Computed values

## Ba3 Cr1 N3 (P63/m)
r²SCAN results
G-modulus: 21 GPa
Young's modulus (Y): 52 GPa